DFT results

Q: What does PBEsol give for a S_Ni substitutional defect at the Σ5 (310)[001] symmetric tilt GB in NiSi₂ (fluorite) (one solute atom per 0.92 nm²) (remark: not checked against measurements; the solute relaxes over 1 Å off that site)?
A: The segregation energy from a substitutional site in bulk NiSi2 (negative if bound) (most stable site) is -2.36 eV.